Computed values

At the r2SCAN meta-GGA level, tetragonal Pd<sub>2</sub>IrPa (P4/mmm) shows a sunlight absorbed by an opaque piece of 48 %, a daylight through a 10 nm film of 17 %, a width of hyperbolic range of 0.00 eV and a mean interband ε2 from 800 to 2500 nm of 21.